Within DFT-HSE06, Ni2GeO4 (space group Fd-3m) (-2% biaxial strain in the (001) plane) is found to have a calculated energy band gap of 3.80 eV.
Within DFT-HSE06, MgPd2Ag3 (space group P6/mmm) is found to have a lowest ω_opt(Γ) (< 0 if imaginary) of -62.71 1/cm.
Within MS-B86bl, C1 Ge3 Pb3 Sn1 (space group P3m1) is found to have a formation energy from the elements of 0.64 eV per atom.
Within DFT-PBEsol, MnGa4 (space group Im-3m) (at 4 GPa) is found to have a volume of 16.2 Å³ per atom.